Within GFN1-xTB (tight binding), InGaP2 [Pmc21] (Pm order with 67% unlike pairs) is found to have a V/N of 24.1 Å3/atom. NiMo3 [P2/m, no. 10] was studied in DFT-PBEsol, where its V/N equals 14.2 Å3/atom.